Computed values

According to HSE, interstitial Ga atom in the vicinity of the a-Al$_{2}$O$_{3}$/a-InGa$_{3}$Zn$_{2}$O$_{8}$ interface (6.8 Å into the amorphous InGa3Zn2O8 from interface 1, bonded to 4 O at charge +3, bonded to 1 In + 3 O at charge +1) (remark: one site in one model; one charge is only metastable; includes a wider rearrangement of the stack; not converged with the cell's size; this method missed its lab check; includes rebonding) has a vertical CTL (+2 → +3) referenced to the VBM of a-InGa$_{3}$Zn$_{2}$O$_{8}$ of 0.66 eV, a lattice relaxation energy following the vertical +2 → +3 transition of 3.66 eV and a 1D configuration coordinate offset ΔQ, charge states +3/+2 of 35.7 amu^½ Å.